Simulation summary

formula; functional; remark; result
Ni diffusion in fcc Cu (bulk); GGA-PBEsol; the same calculation in r2SCAN missed its lab check; "relative energy of substitutional Ni, referenced to the most stable Ni state there 0.00 eV; energy of the Ni–vacancy pair on the Cu lattice sites above the Ni ground-state configuration there 1.24 eV"
Ni transport along the Σ9 (221) symmetric [1-10]-tilt grain boundary in face-centered cubic Ag; GGA-PBEsol; the same calculation in r2SCAN missed its lab check; "relative energy of substitutional Ni, referenced to the most stable Ni state there 0.00 eV; relative energy of the Ni interstitial or interstitialcy, referenced to the most stable Ni state there 0.26 eV"